First-principles data

Task: estimate the r2SCAN result for Al on In's site in bixbyite In2O3 in Ia-3 (on the 8a site with 6 O neighbours at a mean 2.18 Å) (remark: this charge state isn't settled).
Answer: shortest Al–O bond length, q = +2 1.84 Å and displacement of Al from the lattice site in charge state +2 0.22 Å